DFT results

Rh$_2$PtInB [P4/mmm, tetragonal]; r²SCAN; nearest-neighbour Pt–B distance 2.07 Å; nearest-neighbour Rh–B distance 2.07 Å; nearest-neighbour Pt–In distance 2.93 Å
AgW$_2$O$_2$Br$_6$ [Cm, monoclinic]; r2SCAN+U+rVV10; nearest-neighbour W–O distance 1.89 Å; nearest-neighbour W–Br distance 2.48 Å; nearest-neighbour Ag–Br distance 2.70 Å
C$_7$H$_5$LaO$_7$S [P$\bar{1}$, triclinic]; r2SCAN+rVV10; nearest-neighbour H–O distance 0.97 Å; nearest-neighbour H–C distance 1.08 Å; nearest-neighbour C–O distance 1.25 Å; d$_{NN}$(C–C) 1.38 Å; nearest-neighbour O–S distance 1.46 Å; nearest-neighbour La–O distance 2.44 Å
TiAl5 [P6322]; r²SCAN; d$_{NN}$(Al–Al) 2.81 Å; nearest-neighbour Ti–Al distance 2.81 Å
Na$_2$TlCrF$_8$ [Cmmm, orthorhombic]; r2SCAN+U; nearest-neighbour Cr–F distance 1.88 Å; nearest-neighbour Tl–F distance 2.07 Å; nearest-neighbour Na–F distance 2.22 Å
InGa$_2$TiBr$_6$ [P$\bar{1}$, triclinic]; r2SCAN+U+rVV10; nearest-neighbour Ti–Br distance 2.57 Å; nearest-neighbour Ga–Br distance 2.66 Å; nearest-neighbour In–Ga distance 3.14 Å
Fr2K4Fe2O5 [C2/m]; r2SCAN+U; nearest-neighbour Fe–O distance 1.86 Å; nearest-neighbour K–O distance 2.65 Å; nearest-neighbour Fr–O distance 3.16 Å
AgTeBr [P2$_1$/m, monoclinic]; r2SCAN+rVV10; nearest-neighbour Ag–Te distance 2.67 Å; nearest-neighbour Ag–Br distance 2.75 Å
Ba3Sc2O5Te [P4/mmm]; r²SCAN; nearest-neighbour Sc–O distance 1.97 Å; nearest-neighbour Ba–O distance 2.71 Å; nearest-neighbour Ba–Te distance 3.58 Å
Ti$_2$Rh$_5$Al [Pbam, orthorhombic]; r²SCAN; nearest-neighbour Rh–Al distance 2.51 Å; nearest-neighbour Ti–Rh distance 2.62 Å
Li$_2$NiRh$_2$O$_6$ [C2/m, monoclinic]; r2SCAN+U; nearest-neighbour Ni–O distance 1.94 Å; nearest-neighbour Rh–O distance 1.97 Å; nearest-neighbour Li–O distance 2.13 Å
Hf4AuAlN2 [P-6m2]; r²SCAN; nearest-neighbour Hf–N distance 2.23 Å; nearest-neighbour Hf–Au distance 2.90 Å; nearest-neighbour Hf–Al distance 2.93 Å
Mg$_3$IrH$_5$ [C2, monoclinic]; r²SCAN; nearest-neighbour Ir–H distance 1.66 Å; nearest-neighbour Mg–H distance 1.90 Å
Cs$_2$Cu$_2$PaSe$_4$ [C2/m, monoclinic]; r2SCAN+rVV10; nearest-neighbour Cu–Se distance 2.46 Å; nearest-neighbour Pa–Se distance 2.85 Å; nearest-neighbour Cs–Se distance 3.51 Å
K$_3$FeO$_2$ [P4$_1$2$_1$2, tetragonal]; r²SCAN; nearest-neighbour Fe–O distance 1.77 Å; nearest-neighbour K–O distance 2.53 Å
BaSrMgAg [Amm2, orthorhombic]; r²SCAN; nearest-neighbour Mg–Ag distance 2.85 Å; nearest-neighbour Sr–Ag distance 3.47 Å; nearest-neighbour Ba–Mg distance 3.63 Å
Na$_2$CuSi$_4$O$_{10}$ [P$\bar{1}$, triclinic]; r2SCAN+U; nearest-neighbour Si–O distance 1.58 Å; nearest-neighbour Cu–O distance 1.94 Å; nearest-neighbour Na–O distance 2.33 Å
La2Ir2Cu [Immm]; r²SCAN; nearest-neighbour Ir–Cu distance 2.59 Å; nearest-neighbour La–Ir distance 2.96 Å
V6WFe [Amm2]; r²SCAN; nearest-neighbour V–Fe distance 2.54 Å; d$_{NN}$(V–V) 2.54 Å; nearest-neighbour V–W distance 2.57 Å
C$_6$H$_{10}$O$_3$ [P3$_2$, trigonal]; r2SCAN+rVV10; nearest-neighbour H–O distance 0.98 Å; nearest-neighbour C–H distance 1.09 Å; nearest-neighbour C–O distance 1.21 Å; d$_{NN}$(C–C) 1.51 Å
Y2CdF8 [C2/m]; r²SCAN; nearest-neighbour Y–F distance 2.22 Å; nearest-neighbour Cd–F distance 2.27 Å
C$_{14}$H$_{16}$N$_6$NiO$_4$S$_2$ [P$\bar{1}$, triclinic]; r2SCAN+rVV10; nearest-neighbour O–H distance 0.98 Å; nearest-neighbour N–H distance 1.01 Å; nearest-neighbour C–H distance 1.08 Å; nearest-neighbour C–N distance 1.17 Å; nearest-neighbour C–O distance 1.24 Å; d$_{NN}$(C–C) 1.39 Å
Ca$_3$Au$_3$Sn [C2/m, monoclinic]; r²SCAN; nearest-neighbour Au–Sn distance 2.70 Å; d$_{NN}$(Au–Au) 2.80 Å; nearest-neighbour Ca–Au distance 3.11 Å
RbK(OH)Cl [P2$_1$/m, monoclinic]; r²SCAN; nearest-neighbour O–H distance 0.96 Å; nearest-neighbour Rb–O distance 2.68 Å; nearest-neighbour K–O distance 2.78 Å; nearest-neighbour H–Cl distance 2.99 Å
La4GaSiN [Cmcm]; r²SCAN; nearest-neighbour La–N distance 2.47 Å; nearest-neighbour La–Si distance 2.99 Å; nearest-neighbour La–Ga distance 3.16 Å
Sc$_5$MgAu$_4$ [P4/mmm, tetragonal]; r²SCAN; nearest-neighbour Sc–Au distance 2.87 Å; nearest-neighbour Sc–Mg distance 3.10 Å
MgTiNi$_2$Sb$_2$ [I$\bar{4}$2d, tetragonal]; r²SCAN; nearest-neighbour Ti–Ni distance 2.52 Å; nearest-neighbour Ni–Sb distance 2.54 Å; nearest-neighbour Mg–Ni distance 2.65 Å
BaAcFeO4 [I4mm]; r2SCAN+U; nearest-neighbour Fe–O distance 2.00 Å; nearest-neighbour Ba–O distance 2.59 Å; nearest-neighbour Ac–O distance 2.60 Å
Tl$_2$Pd$_2$O$_7$ [Fd$\bar{3}$m, cubic]; r²SCAN; nearest-neighbour Pd–O distance 1.99 Å; nearest-neighbour Tl–O distance 2.19 Å
K$_2$Ba$_2$NpO$_6$ [C2/m, monoclinic]; r2SCAN+U; nearest-neighbour Np–O distance 2.07 Å; nearest-neighbour Ba–O distance 2.63 Å; nearest-neighbour K–O distance 2.71 Å
Cs$_3$Tm$_2$BiTe$_6$ [C2/m, monoclinic]; r2SCAN+rVV10; nearest-neighbour Tm–Te distance 3.07 Å; nearest-neighbour Bi–Te distance 3.14 Å; nearest-neighbour Cs–Te distance 3.73 Å
Fr$_4$HgBi$_2$ [R$\bar{3}$m, rhombohedral]; r2SCAN+rVV10; nearest-neighbour Hg–Bi distance 2.75 Å; nearest-neighbour Fr–Bi distance 3.89 Å; nearest-neighbour Fr–Hg distance 4.02 Å